Computed values

When cubic Ru1 Se1 Te1 (P2₁3) is calculated with r²SCAN+rVV10, the ΔH_f is -0.47 eV atom⁻¹.
We ran r2SCAN meta-GGA on a (100)-oriented tetragonal Ca1 N1 Ti3 surface (P4/mmm) and found that its surface energy γ is 0.81 J/m^2.